Simulation summary

Task: estimate the ωB97X-D3(BJ) result for gaseous SbOCl2⁺ (singlet, rearranged, cation of: dichlorooxoantimony).
Answer: harmonic vibrational frequency of mode 1 of 6 (ascending order) 100 cm^-1, harmonic vibrational frequency of mode 2 of 6 (ascending order) 191 cm^-1, harmonic vibrational frequency of mode 3 of 6 (ascending order) 245 cm^-1, harmonic vibrational frequency of mode 4 of 6 (ascending order) 452 cm^-1, harmonic vibrational frequency of mode 5 of 6 (ascending order) 590 cm^-1 and harmonic vibrational frequency of mode 6 of 6 (ascending order) 752 cm^-1

Q: What does HSE06 (partly with r²SCAN force constants) + T-matrix and Boltzmann transport give for Mg_i in α-GaN (+2 charge state, 1 × 10²⁰ defects per cm³, excluding phonon scattering by free carriers) (remark: the same calculation in r2SCAN missed its lab check on dopants that give free carriers; the defect's scattering is probably a little low)?
A: The mean defect-induced phonon scattering rate at 1 THz is 0.045 ns⁻¹, the mean defect-induced phonon scattering rate at 1.5 THz is 0.26 ns⁻¹, the mean defect-induced phonon scattering rate at 2 THz is 0.96 ns⁻¹, the mean defect-induced phonon scattering rate at 3 THz is 9.1 ns⁻¹, the mean defect-induced phonon scattering rate at 4 THz is 110 ns⁻¹ and the mean defect-induced phonon scattering rate at 6 THz is 110 ns⁻¹.

Task: estimate the r²SCAN with semicore states result for an O atom (bonded to 1 In, 1 Ga and 2 Zn at 1.90 to 2.28 Å) in amorphous In-Ga-Zn-O (In:Ga:Zn = 1:1:2) (pristine, quenched model 6) (remark: such values missed their lab check; a learned potential made the glass).
Answer: ¹⁷O quadrupole coupling constant (C_Q) 4.32 MHz

Q: What does PBEsol on rescaled r²SCAN geometries (VASP) give for Ga on Si's site at the stacking fault (4,1) on (0001) in SiC (P63mc) (4H polytype, Zhdanov numbers counted towards the Si face, charge -1, relative to its hexagonal site in the bulk on the polar fault's lower-energy side) (remark: not checked against measurements; uncertain by about 0.005 eV from the potential step across the fault)?
A: The site energy at 0.3 Å from the fault center toward the cation face (cubic stacking) is 0.021 eV, the segregation energy E_seg (negative if favorable) in locally cubic stacking, 2.2 Å from the fault center on the anion-face side is 0.087 eV and the site energy ΔE in a hexagonal (h) stacking environment, 2.8 Å from the centre of the planar defect towards the cation-terminated face is -0.060 eV.

Q: What does r²SCAN with semicore states give for an O atom (bonded to 1 In, 1 Ga and 2 Zn at 1.90 to 2.19 Å) in amorphous InGaZnO4 (defect-free, quenched sample 1) (remark: such values missed their lab check; a learned potential made the glass)?
A: The ¹⁷O quadrupole coupling constant (C_Q) is 2.38 MHz.

Q: What does r²SCAN-D4//PBE0-D3(BJ) give for the gas-phase reaction ZrF4 + H2S → ZrF3(SH) + HF (remark: not checked against measurements)?
A: The reaction enthalpy ΔHr at T = 298 K is 93.3 kJ/mol.

Task: estimate the ωB97M-V/SMD//B3LYP-D4 result for the fourth transition state in the aqueous cleavage of the Si-O bond of Si(OSiH3)2(OH)-OSiH3 (a cluster model of SiO2) by NH2O⁻ (3 further explicit waters, etchant at 1 mol/L, associative path; at this point: Si-O breaks).
Answer: Si(central)–O(leaving) Wiberg index 0.16, IAO atomic charge at the Si centre 1.90 e and charge of the departing O atom in the intrinsic atomic orbital basis -1.05 e

Q: What does scalar-relativistic PBE0 give for an isolated pair of neutral O and Kr atoms (lowest electronic state found, relative to the separate atoms) (remark: not checked against measurements)?
A: The interaction energy at a separation of 1 Å is 42.54 eV, the interaction energy at a separation of 1.1 Å is 24.42 eV, the interaction energy at a separation of 1.2 Å is 13.95 eV, the interaction energy at a separation of 1.3 Å is 7.959 eV, the interaction energy at a separation of 1.4 Å is 4.590 eV and the interaction energy at a separation of 1.5 Å is 2.755 eV.

Q: What does DFT-r2SCAN give for the O vacancy in W(110)/m-HfO2(010)/W(110) (interface 1, 1.7 Å from the electrode's outermost plane, site bonded to 1 Hf and 2 W, 9.4×10¹³ /cm²) (remark: one site in one model; not checked against measurements)?
A: The ΔEf at the gate-electrode Fermi level, O2 molecules as reference is 4.59 eV, the energy to transfer this site's O into an inner interstitial site of the electrode (negative if energetically favourable) is 4.88 eV and the reaction energy for moving this site's oxygen atom to the nearer interface (negative = exothermic) is -0.48 eV.

Q: What does transition-state theory on optB88-vdW//r²SCAN+rVV10 give for the reaction O-H* + Ru(cymene)(chd) → O-Ru(chd)(cymene·H)* (Ru(cymene)(chd) = (1,3-cyclohexadiene)(p-cymene)ruthenium) at a full inhibitor layer of acetic acid (bound by AcOH + OH* → C2H3O2* + H2O; 0.7 per nm²) on methyl-functionalized amorphous SiO2 (model of SiOCH) with 2.8 Si-CH3/nm² and 1.4 OH/nm² (surface cell area 1.45 nm², p = 10 Pa) (remark: not checked against measurements; an unconfirmed saddle; one patch of a glass that a learned potential made; the product can fall back, so it assumes a further step that takes 1 s; the slab may have a lower form; with estimated vibrations)?
A: The log10 of the net rate per site in s⁻¹ at 150 °C, ignoring competing reactions is -20.4, the log10 of the net rate per site in s⁻¹ at 250 °C, ignoring competing reactions is -19.6 and the log10 of the net rate per site in s⁻¹ at 350 °C, ignoring competing reactions is -19.1.

Task: estimate the r²SCAN+rVV10 result for the band of the antisymmetric Mo-F stretch of F bonded to Mo (2 modes per cell) at the reacting site after the step N-MoF5* + N2H4 → N-MoF4(NHNH2)* + HF (earlier: MoF6 binds at N-H and loses F as HF; one surface proton had also moved) on β-Si3N4(0001) covered with NH2 (6.0 nm⁻²) and NH (6.0 nm⁻²) (cell area 1.5 nm²) (remark: such values missed their lab check in r2SCAN+rVV10; the product may have lower forms; less sure, as it couples to atoms that were held).
Answer: harmonic vibrational frequency (intensity-weighted average) 498 cm^-1 and vibrational wavenumber in the harmonic approximation with hydrogen exchanged for deuterium 489 cm^-1

Task: estimate the HSE06 on r²SCAN+rVV10 geometries result for α-PbO2-type TiO2 co-doped with 1 Y on Ti sites and 1 Cl on O sites in 8 formula units (most stable arrangement identified, cell fully relaxed at 0 GPa) (remark: the same calculation in r2SCAN+rVV10 missed its lab check; the α-PbO2-type cell is partly reconstructed; functionals give different forms of the α-PbO2-type cell; these methods wrongly put other TiO2 phases below rutile; the α-PbO2-type cell's phonons weren't tested).
Answer: total-energy difference (this phase minus rutile) 54.5 meV per formula unit

Task: estimate the RPBE on rescaled r²SCAN geometries result for a free-standing wire, 1.31 nm across and running along [111], of Al3Sc (No. 221) (Al42Sc14 per period, 56 atoms in total).
Answer: g(EF), electronic density of states per atom at the Fermi level 0.397 states/(eV atom)

Task: estimate the scalar-relativistic LDA result for an isolated neutral P–Te atom pair (energies in the center-of-mass system, classical scattering by the repulsive branch of the lowest state identified) (remark: not checked against measurements).
Answer: momentum transfer cross-section σmt at a collision energy of 100 eV 4.27 Å², momentum transfer cross-section σmt at a collision energy of 300 eV 2.52 Å², momentum transfer cross-section σmt at a collision energy of 1000 eV 1.30 Å² and momentum transfer cross-section σmt at a collision energy of 3000 eV 0.619 Å²

Q: What does DFT (LDA) give for Yb-substituted m-phase Hf0.5Zr0.5O2 (P21/c) with an Yb cation fraction of 18.8% and a compensating O-vacancy fraction of 4.69% (zero stress, one Hf13Zr13Yb6O61 special quasirandom structure (SQS))?
A: The mean static dielectric constant at fixed strain is 17.8, the lowest principal static κ at fixed strain is 15.8, the intermediate principal static κ at fixed strain is 17.9 and the highest principal component of the static clamped-strain permittivity is 19.7.

Q: What does DFT-PBEsol give for TaN (No. 187) (WC prototype, hydrostatic pressure fixed at 8 GPa)?
A: The lattice parameter along the a axis is 2.903 angstrom and the unit-cell parameter c is 2.855 angstrom.

Task: estimate the RPBE result for the Rh/TiN/Rh trilayer of fcc Rh(111) and rock-salt TiN(001), the TiN being 2 atomic planes thick (written from the bottom layer up, lattice-matched with 16:11:16 surface cells, strains up to 1.6%, close-packed rows misoriented by 4° at the lower interface and 4° at the upper, upper lead in the same crystal orientation as the lower) (remark: the same calculation in r2SCAN missed its lab check; an idealized interface).
Answer: work of adhesion between the TiN and the upper Rh 1.36 J m⁻²

Task: estimate the LAK on r²SCAN geometries result for an O atom (neighbours Zn at 1.99 Å (which has 4 O), In at 2.22 Å (5 O), In at 2.24 Å (6 O), In at 2.24 Å (6 O); 2.52 Å from the defect) with the most spin in its sphere at interstitial H (charge 0; as H on metal; nearest metals Zn at 1.7 Å, Zn at 1.8 Å, In at 2.4 Å, Zn at 3.2 Å and In at 3.3 Å) in amorphous In-Zn-O with In:Zn = 1:1 (remark: a learned potential made the glass; the structure isn't a minimum in HSE06; this form is never the stable one in HSE06).
Answer: s-channel spin population in the atom's projector augmented-wave sphere 0.004 electrons and p component of the local spin magnetization in the PAW sphere 0.145 electrons

Q: What does PBEsol + non-self-consistent spin-orbit coupling on rescaled r²SCAN geometries give for a self-supporting film (orientation (110), thickness 0.7 nm) of Ta (No. 229) (slab of 3 atomic layers, ordered O adlayer (6.5 atoms/nm²) on the top surface, 300 K, transport along [1-1-1]) (remark: not checked against measurements)?
A: The ballistic conductance per unit width is 8.23 G₀/nm, the ballistic conductance per unit area is 0.916 ×10¹⁵ S/m², the (G_bal/A)/(G_bal/A)_bulk is 0.505, the conductivity ratio σ/σ_bulk assuming equal, constant relaxation times is 0.268 and the G_bal/G_bal,clean along the same crystal direction is 0.653.

Task: estimate the rev-vdW-DF2 result for Mo(CH3C(CH2)(CH3)N)/Mo(321).
Answer: d_min(Mo_ads-Mo_surf) 2.46 angstrom, minimum adsorbate–surface C–Mo distance 2.45 angstrom, minimum adsorbate–surface H–Mo distance 2.06 angstrom, minimum adsorbate–surface N–Mo distance 2.05 angstrom, intra-adsorbate Mo–C bond length 2.20 angstrom and intra-adsorbate C–H bond length 1.16 angstrom

Task: estimate the detailed balance with unit sticking on rev-vdW-DF2 result for CH3CHO/δ-Ni2Si(100) (Ni-terminated, axes b < a < c) (remark: this method missed its lab check on binding energies).
Answer: log10 of the rate constant for desorption in s⁻¹ at 200 °C 7.1, log10 of the rate constant for desorption in s⁻¹ at 300 °C 8.7 and log10 of the rate constant for desorption in s⁻¹ at 400 °C 9.7

Task: estimate the r²SCAN ΔSCF on r²SCAN+rVV10 geometries result for a C atom (bonded to 3 H and Si; one of 3 alike) of intact adsorbed SiMe3F on clean (110) surface of NiAl (at a coverage of 1.08/nm²) (remark: its lab check passed, but had no case like this; the hole is probably overscreened in this small cell).
Answer: binding energy of the C 1s photoemission line (zero at the Fermi level, calibrated using one measured line) 284.89 eV

Task: estimate the RPBE result for MoSi2 (No. 139) (C11b crystal, stretched in the [110] direction, cell otherwise free to relax).
Answer: σ_true at 1% tensile strain 3.94 GPa, σ_true at 2.5% tensile strain 9.37 GPa, σ_true at 5% tensile strain 17.1 GPa, σ_true at 7.5% tensile strain 23.3 GPa and σ_true at 10% tensile strain 28.1 GPa

Q: What does PBEsol on rescaled r²SCAN geometries (VASP) give for As_P at the ISF on the (111) plane in InP (No. 216) (charge state 0) (remark: not checked against measurements)?
A: The segregation energy at the site closest to the fault plane (negative = bound) is 0.000 eV and the E_seg at the most stable site near the fault, negative for binding is 0.000 eV.

Q: What does ωB97M-V//ωB97X-D3(BJ) give for the gas-phase dissociation Ta(NMe2)3⁻ → Ta(NMe2)2⁻ + NMe2 (remark: not checked against measurements; the ion is at best metastable)?
A: The E_diss at 0 K is 3.43 eV.

Task: estimate the PBE0-D3(BJ)//ωB97X-D3(BJ) result for SiCl2I⁺ formation from gas-phase SiFCl2I (e⁻ + SiFCl2I → SiCl2I⁺ + F + 2e⁻) (remark: not checked against measurements).
Answer: thermochemical threshold at 0 K 13.86 eV

Task: estimate the DFT (LDA) result for cadmium-doped Hf0.5Zr0.5O2 in the polar Pca2_1 phase, Cd on 6.25% of cation sites with compensating V_O on 3.12% of O sites (zero stress, one Hf15Zr15Cd2O62 special quasirandom structure (SQS)).
Answer: mean static dielectric constant at fixed strain 22.6, static dielectric constant along the long a axis at fixed strain 20.2, static dielectric constant along b at fixed strain 23.5 and εcc(0) at fixed strain, c being the polar axis 24.0

Task: estimate the r²SCAN+rVV10 result for acetic acid adsorbed on Si0.5Ge0.5(100), with OH on each dimer's Si and H on its Ge, on alternate sides of the row (coverage 0.82 per nm², reacted: 1 of its O on 1 Si, 1 of its C on 1 Ge, inserted into a surface bond, and in the surface 1 Ge-Si bond opened) (remark: not checked against measurements; one random arrangement of the alloy; other products may be lower).
Answer: reactive adsorption energy from the gas (negative if exothermic) -1.08 eV

Q: What does one-shot HSE06 on r²SCAN+rVV10 orbitals and geometries give for an unsupported 8-cation-layer (011) slab cleaved from ferroelectric o-HfO2 (Pca21) (polar axis ∥ c, 3 O_ads (peroxide)/37 Å² on each face) (remark: not checked against measurements; the k-mesh can miss a band edge)?
A: The ionization potential of the positively poled surface is 7.49 eV, the E_vac − E_VBM at the negative polar surface is 8.74 eV, the EA (positive polar face) is 3.14 eV, the EA of the negatively polarized surface is 4.38 eV and the theoretical band-gap energy (counting any surface states) is 4.4 eV.

Q: What does LAK on r²SCAN geometries give for a Zn atom (neighbours O at 1.85, 1.96, 2.09 and 2.13 Å; nearest metal Zn at 2.80 Å; 5.38 Å from the defect) at an O vacancy (charge +1; the missing O was bonded to 4 Zn; nearest metals Zn at 1.8 Å, Zn at 1.9 Å, Zn at 2.0 Å, Zn at 2.4 Å and Zn at 3.1 Å) in amorphous Ga-Zn-O with Ga:Zn = 1:5 (remark: not checked against measurements; a learned potential made the glass; the isotropic part lacks core polarization; this form is never the stable one in HSE06)?
A: The zinc-67 isotropic hyperfine constant is 11.0 MHz, the ⁶⁷Zn hyperfine principal value (smallest in magnitude) is 10.2 MHz, the zinc-67 principal hyperfine parameter A of intermediate magnitude is 10.5 MHz and the largest-magnitude principal value of the ⁶⁷Zn hyperfine tensor is 12.4 MHz.

Task: estimate the scalar-relativistic LDA result for an isolated neutral B–Bi atom pair (head-on impact, CM-frame energies, lowest electronic state obtained) (remark: not checked against measurements; lacks spin-orbit coupling, which matters here).
Answer: apsis of the collision at 1 eV 1.564 angstrom, apsis of the collision at 3 eV 1.494 angstrom, apsis of the collision at 10 eV 1.342 angstrom, apsis of the collision at 30 eV 1.135 angstrom and apsis of the collision at 100 eV 0.875 angstrom

Q: What does r²SCAN on r²SCAN+rVV10 geometries give for a C atom (in CH3Cl2Si; bonded to 3 H and Si) of reacted SiMeCl3 (split into CH3Cl2Si (on Ru) and Cl (on Ru)) on bare Ru(0001) (coverage 0.99 per nm²) (remark: other products may be lower)?
A: The Bader charge on C in the ground state is -0.73 e, the Q_Bader of C (final state, incl. core-hole charge) is -1.40 e and the number of electrons gained by the adsorbate on core-hole formation from Bader analysis, which overestimates the charge transfer is 0.72.